DFT results

At the (RPA+rSE)@PBEsol//r²SCAN+rVV10 level, the reaction OH(surface) + HF(g) → F(surface) + H2O(g) on amorphous HfO₂ with 6.7 × 10¹⁴ OH cm⁻² originally, after conversion of 3.3 × 10¹⁴ cm⁻² of them to F (1.20 nm² supercell) (remark: not checked against measurements; a rebuilt layer, which a real surface needn't reach; one patch of a glass that a learned potential made; rSE may overbind here) shows a mean reaction energy (from zero up to this coverage) of -0.53 eV.
According to rev-vdW-DF2//r²SCAN+rVV10, the reaction 1/2 Cl2(g) → Cl(surface) on Cl-adsorbed Si(100) (θ = 5.1 Cl/nm², clean starting surface: p(2×2), buckled dimers) (1.18 nm² supercell) (remark: r2SCAN+rVV10 missed its lab check on metals) has a mean reaction energy (from zero up to this coverage) of -2.61 eV and a mean reaction energy (from 3.4 per nm² up to this coverage) of -2.64 eV.